Calculated properties

monoclinic Zn$_2$PtPd$_2$O$_8$ (space group C2/m, No. 12) by r2SCAN meta-GGA -> mixing energy relative to Pd$_3$Zn$_2$O$_8$ and Pt$_3$Zn$_2$O$_8$ in the C2/m structure -1.072 meV/atom